First-principles data

| formula | symmetry | case | functional | remark | quadrupole coupling eQVzz/h of ²³Na [MHz] | net spin on the atom (in its Voronoi cell) [electrons] |
|---|---|---|---|---|---|---|
| ZnO | - | Ag atom occupying a Zn lattice site next to a Na atom occupying a Zn lattice site (Ag_Zn–Na_Zn), charge -1, spin 1/2, about Cs symmetry, nucleus: Na with 4 O at 2.17 to 2.25 Å, part of the defect, 2.96 Å from the atom with the most spin | DD-PBE0 on HSE06 geometries | sensitive to the k-mesh | 1.59 | 0.003 |
| alpha-quartz SiO2 | P3221, #154 | Ga atom occupying a Si lattice site next to a Na interstitial defect (Ga_Si–Na_i), charge +1, spin 1/2, about C1 symmetry, nucleus: Na with 6 O at 2.18 to 2.58 Å, part of the defect, 3.47 Å from the atom with the most spin | PBEsol on HSE06 geometries | HSE06, which gave the structure, may spread the hole too far | -5.15 | 0.000 |
| MgO | - | Li atom occupying a Mg lattice site next to a Na atom occupying a Mg lattice site (Li_Mg–Na_Mg), charge -1, spin 1/2, about Cs symmetry, nucleus: Na with 6 O at 2.20 to 2.26 Å, part of the defect, 2.26 Å from the atom with the most spin | r2SCAN on HSE06 geometries | HSE06, which gave the structure, may spread the hole too far | 1.68 | 0.000 |